SCC-DFTB+LJ (tight binding) predicts that a neutral C interstitial in graphite (C) [P63/mmc] (48-atom host supercell, chemical potentials taken from the elemental phases) (remark: doubtful: it includes the strain energy of another functional's geometry) has a formation energy of 8.21 eV.
GGA-PBEsol predicts that a (100)-oriented Nb2CN surface [Imm2] (d_slab = 8.9 Å) has an electronic density of states near the Fermi level (within about 0.2 eV) of 0.631 states/eV per atom.